Relaxed structures from a DFT study of SiMe3Cl adsorbed on α-cristobalite SiO2(101) with 4.9 NH2 per nm²

They can include metastable forms and reference structures, such as a clean host or a free molecule. Learned potentials proposed many of the starting structures, and made any amorphous part.

A slab (C3ClH33N8O56Si33), relaxed in r2SCAN+rVV10 with the first 40 atoms held:
134
Lattice="12.8567 0 0 -2.0524 12.6918 0 0 0 30" pbc="T T F"
H 7.08 2.814 5
H 3.353 5.987 5
H -0.375 9.16 5
H 8.755 12.333 5
H 1.73 0.184 5.474
H 10.859 3.357 5.474
H 7.132 6.53 5.474
H 3.405 9.703 5.474
O 5.86 1.102 6.332
O 2.133 4.275 6.332
O 11.262 7.448 6.332
O 7.535 10.621 6.332
Si 6.589 2.542 6.355
Si 2.862 5.715 6.355
Si -0.866 8.888 6.355
Si 8.264 12.061 6.355
Si 2.254 0.294 6.843
O 9.267 0.518 6.773
Si 11.383 3.467 6.843
O 5.539 3.691 6.773
Si 7.656 6.64 6.843
O 1.812 6.864 6.773
Si 3.929 9.813 6.843
O 10.941 10.037 6.773
O 0 2.816 6.898
O 9.129 5.989 6.898
O 5.402 9.162 6.898
O 1.675 12.335 6.898
Si 5.232 0.017 7.345
O 2.383 1.84 7.29
Si 1.505 3.19 7.345
O 11.512 5.013 7.29
Si 10.634 6.363 7.345
O 7.785 8.186 7.29
Si 6.907 9.536 7.345
O 4.058 11.358 7.29
O 7.806 2.577 7.414
O 4.078 5.75 7.414
O 0.351 8.923 7.414
O 9.48 12.096 7.414
Si 5.374 4.892 7.849
Si 10.779 11.24 7.849
Si 9.104 1.719 7.85
O 10.407 2.674 7.866
O 6.681 5.844 7.866
Si 1.649 8.065 7.851
O 2.954 9.018 7.865
O -0.773 12.193 7.864
O 5.268 0.653 8.824
O 1.54 3.829 8.823
O 10.661 6.989 8.832
O 6.946 10.161 8.83
O 8.909 1.144 9.348
O 5.15 4.327 9.346
O 1.448 7.496 9.35
O 10.58 10.679 9.35
Si 4.66 0.414 10.295
O 0.146 2.172 10.305
Si 0.931 3.588 10.292
O 9.266 5.348 10.337
Si 10.058 6.76 10.306
O 5.565 8.511 10.337
Si 6.333 9.935 10.301
O 1.834 11.685 10.316
O 3.633 1.611 10.639
O -0.089 4.79 10.641
O 5.309 11.137 10.628
O 9.046 7.963 10.665
Si 5.723 4.482 10.849
Si 9.466 1.311 10.857
O 7.197 3.831 10.938
Si 2.011 7.665 10.858
Si -1.714 10.85 10.857
O 10.94 0.673 11
O 3.484 7.019 10.985
O -0.244 10.202 10.991
O 9.575 2.868 11.29
O 5.847 6.032 11.304
O 2.118 9.217 11.298
O -1.606 12.401 11.31
O 5.853 0.435 11.384
Si 12.463 1.095 11.39
O 2.125 3.603 11.381
Si 8.709 4.231 11.366
O 11.252 6.772 11.397
Si 5.005 7.417 11.392
O 7.52 9.965 11.4
Si 1.281 10.602 11.387
Si 3.43 2.735 11.796
Si -0.288 5.914 11.799
Si 8.832 9.107 11.804
Si 5.107 12.257 11.791
O 8.464 0.528 11.86
O 4.739 3.694 11.865
O 1.015 6.876 11.866
O 10.139 10.061 11.852
N -0.161 1.79 12.926
N 1.507 11.267 12.942
H -0.325 2.788 13.031
N 8.88 4.857 12.953
N 5.222 8.068 12.957
H 8.447 5.761 13.106
H 5.045 9.063 13.078
H 1.326 12.261 13.061
N 3.183 1.996 13.311
N -0.533 5.181 13.315
N 4.858 11.504 13.299
N 8.551 8.498 13.367
H 8.564 12.39 13.508
H 2.213 1.907 13.594
H 11.363 5.075 13.614
H 7.604 8.186 13.554
H 3.887 11.417 13.579
H 8.628 4.237 13.71
H 4.832 7.558 13.737
H 1.122 10.76 13.727
H 12.412 1.313 13.77
H 9.244 7.927 13.825
H -1.277 11.688 14.003
H 3.774 2.248 14.087
H 0.086 5.379 14.084
H 5.458 11.738 14.073
H 7.829 10.936 14.163
H 11.09 10.027 14.322
C 8.274 11.896 14.436
C -1.607 11.002 14.787
H 7.518 12.519 14.922
H -0.812 10.919 15.531
Si 9.692 11.608 15.597
Cl 12.237 0.795 16.405
H 8.919 9.53 16.636
C 9.185 10.52 17.015
H 8.316 10.927 17.535
H 9.991 10.405 17.741

A slab (C3ClH33N8O56Si33), relaxed in r2SCAN+rVV10 with the first 40 atoms held:
134
Lattice="12.8567 0 0 -2.0524 12.6918 0 0 0 30" pbc="T T F"
H 7.08 2.814 5
H 3.353 5.987 5
H -0.375 9.16 5
H 8.755 12.333 5
H 1.73 0.184 5.474
H 10.859 3.357 5.474
H 7.132 6.53 5.474
H 3.405 9.703 5.474
O 5.86 1.102 6.332
O 2.133 4.275 6.332
O 11.262 7.448 6.332
O 7.535 10.621 6.332
Si 6.589 2.542 6.355
Si 2.862 5.715 6.355
Si -0.866 8.888 6.355
Si 8.264 12.061 6.355
Si 2.254 0.294 6.843
O 9.267 0.518 6.773
Si 11.383 3.467 6.843
O 5.539 3.691 6.773
Si 7.656 6.64 6.843
O 1.812 6.864 6.773
Si 3.929 9.813 6.843
O 10.941 10.037 6.773
O 0 2.816 6.898
O 9.129 5.989 6.898
O 5.402 9.162 6.898
O 1.675 12.335 6.898
Si 5.232 0.017 7.345
O 2.383 1.84 7.29
Si 1.505 3.19 7.345
O 11.512 5.013 7.29
Si 10.634 6.363 7.345
O 7.785 8.186 7.29
Si 6.907 9.536 7.345
O 4.058 11.358 7.29
O 7.806 2.577 7.414
O 4.078 5.75 7.414
O 0.351 8.923 7.414
O 9.48 12.096 7.414
Si 5.377 4.894 7.849
Si 10.776 11.238 7.849
Si 9.104 1.718 7.851
O 10.409 2.672 7.866
O 6.681 5.847 7.865
Si 1.649 8.065 7.85
O 2.952 9.02 7.865
O -0.773 12.189 7.866
O 5.259 0.643 8.832
O 1.544 3.815 8.83
O 10.669 6.999 8.824
O 6.941 10.175 8.823
O 1.454 7.491 9.348
O 10.552 10.673 9.346
O 8.902 1.15 9.351
O 5.178 4.333 9.35
Si 4.656 0.414 10.306
O 0.162 2.165 10.337
Si 0.93 3.589 10.3
O 9.288 5.339 10.317
Si 10.061 6.761 10.295
O 5.548 8.518 10.306
Si 6.333 9.934 10.293
O 1.811 11.694 10.337
O -0.093 4.792 10.627
O 9.035 7.957 10.639
O 5.313 11.136 10.641
O 3.644 1.618 10.664
Si -1.732 10.829 10.849
Si 9.465 1.319 10.859
Si 5.739 4.504 10.857
Si 2.011 7.657 10.857
O -0.258 10.177 10.938
O 10.938 0.673 10.986
O 7.209 3.856 10.991
O 3.485 7.019 11
O 9.572 2.871 11.299
O 5.848 6.055 11.31
O 2.12 9.214 11.291
O -1.608 12.379 11.304
O 5.849 0.427 11.398
Si 12.459 1.071 11.392
O 2.117 3.619 11.4
Si 8.734 4.256 11.387
O 11.255 6.781 11.384
Si 5.008 7.441 11.391
O 7.527 9.949 11.381
Si 1.255 10.577 11.367
Si 3.429 2.761 11.803
Si -0.295 5.911 11.791
Si 8.832 9.081 11.796
Si 5.114 12.26 11.799
O 8.469 0.53 11.866
O 4.736 3.715 11.852
O 1.008 6.874 11.86
O 10.14 10.04 11.865
N 8.959 4.921 12.943
N 5.24 8.135 12.926
N -0.181 1.723 12.957
H 5.076 9.133 13.031
N 1.425 11.203 12.953
H -0.358 2.718 13.078
H 8.78 5.916 13.06
H 0.992 12.107 13.106
N -0.547 5.157 13.297
N 8.585 8.342 13.311
N 4.869 11.527 13.315
N 3.148 2.151 13.367
H 3.162 6.044 13.498
H 2.201 1.839 13.553
H 11.339 5.069 13.576
H 7.615 8.252 13.594
H 3.908 11.42 13.614
H 12.287 1.212 13.737
H 8.572 4.415 13.727
H 1.174 10.582 13.71
H 3.841 1.58 13.825
H 4.955 7.658 13.77
H 6.169 5.334 14.011
H 0.052 5.391 14.073
H 9.176 8.594 14.087
H 5.487 11.724 14.084
H 2.415 4.595 14.152
H 5.673 3.675 14.33
C 2.863 5.554 14.425
C 5.833 4.651 14.794
H 2.109 6.184 14.905
H 6.625 4.567 15.543
Si 4.273 5.263 15.595
Cl 4.766 7.14 16.404
H 3.489 3.187 16.631
C 3.754 4.177 17.011
H 2.882 4.587 17.524
H 4.555 4.061 17.743

A slab (C3ClH33N8O56Si33), relaxed in r2SCAN+rVV10 with the first 40 atoms held:
134
Lattice="12.8567 0 0 -2.0524 12.6918 0 0 0 30" pbc="T T F"
H 7.08 2.814 5
H 3.353 5.987 5
H -0.375 9.16 5
H 8.755 12.333 5
H 1.73 0.184 5.474
H 10.859 3.357 5.474
H 7.132 6.53 5.474
H 3.405 9.703 5.474
O 5.86 1.102 6.332
O 2.133 4.275 6.332
O 11.262 7.448 6.332
O 7.535 10.621 6.332
Si 6.589 2.542 6.355
Si 2.862 5.715 6.355
Si -0.866 8.888 6.355
Si 8.264 12.061 6.355
Si 2.254 0.294 6.843
O 9.267 0.518 6.773
Si 11.383 3.467 6.843
O 5.539 3.691 6.773
Si 7.656 6.64 6.843
O 1.812 6.864 6.773
Si 3.929 9.813 6.843
O 10.941 10.037 6.773
O 0 2.816 6.898
O 9.129 5.989 6.898
O 5.402 9.162 6.898
O 1.675 12.335 6.898
Si 5.232 0.017 7.345
O 2.383 1.84 7.29
Si 1.505 3.19 7.345
O 11.512 5.013 7.29
Si 10.634 6.363 7.345
O 7.785 8.186 7.29
Si 6.907 9.536 7.345
O 4.058 11.358 7.29
O 7.806 2.577 7.414
O 4.078 5.75 7.414
O 0.351 8.923 7.414
O 9.48 12.096 7.414
Si 9.103 1.719 7.851
O 10.408 2.672 7.866
Si 5.377 4.894 7.852
O 6.681 5.846 7.865
Si 1.649 8.065 7.851
O 2.953 9.019 7.865
Si 10.777 11.238 7.851
O -0.774 12.191 7.865
O 5.271 0.648 8.826
O 1.539 3.819 8.828
O 10.665 7 8.824
O 6.937 10.176 8.823
O 8.897 1.153 9.351
O 5.175 4.34 9.357
O 1.45 7.497 9.351
O 10.566 10.674 9.35
Si 4.653 0.424 10.293
O 0.135 2.179 10.327
Si 0.919 3.594 10.296
O 9.269 5.354 10.32
Si 10.051 6.771 10.293
O 5.54 8.526 10.31
Si 6.323 9.943 10.292
O 1.808 11.706 10.326
O 3.64 1.639 10.613
O -0.094 4.805 10.627
O 9.03 7.974 10.633
O 5.304 11.148 10.636
Si 9.452 1.328 10.86
Si 5.724 4.512 10.869
Si 1.998 7.677 10.863
Si -1.733 10.845 10.86
O 10.923 0.682 10.996
O 7.195 3.869 11.015
O 3.47 7.035 11.013
O -0.26 10.2 10.983
O 9.56 2.883 11.294
O 5.826 6.062 11.325
O 2.107 9.232 11.294
O -1.621 12.399 11.3
O 5.84 0.443 11.389
Si 12.445 1.088 11.391
O 2.106 3.605 11.395
Si 8.725 4.268 11.391
O 11.244 6.789 11.382
Si 4.994 7.455 11.398
O 7.516 9.96 11.382
Si 1.259 10.609 11.385
Si 3.424 2.745 11.782
Si -0.303 5.923 11.789
Si 8.825 9.095 11.793
Si 5.1 12.271 11.794
O 8.453 0.544 11.868
O 4.719 3.717 11.866
O 0.997 6.891 11.866
O 10.128 10.058 11.867
N 8.966 4.93 12.947
N 5.232 8.153 12.932
N 1.475 11.265 12.947
N -0.19 1.748 12.952
H 5.078 9.154 13.03
H -0.385 2.74 13.072
H 8.786 5.925 13.067
H 1.25 12.248 13.073
N 3.171 1.991 13.288
N -0.556 5.167 13.296
N 8.577 8.348 13.306
N 4.855 11.531 13.308
H 3.145 6.041 13.527
H 2.212 1.896 13.599
H 11.326 5.076 13.562
H 7.605 8.266 13.586
H 3.889 11.418 13.592
H 12.298 1.23 13.736
H 8.586 4.423 13.733
H 1.141 10.729 13.735
H 4.927 7.687 13.774
H 3.829 2.079 14.044
H 6.186 5.45 14
H 0.023 5.432 14.077
H 9.163 8.611 14.082
H 5.455 11.76 14.084
H 2.466 4.556 14.17
H 5.777 3.773 14.33
C 2.882 5.527 14.454
C 5.889 4.757 14.791
H 2.103 6.113 14.948
H 6.695 4.713 15.528
Si 4.316 5.31 15.611
Cl 4.732 7.205 16.407
H 3.642 3.201 16.698
C 3.865 4.214 17.045
H 2.982 4.591 17.564
H 4.68 4.152 17.768
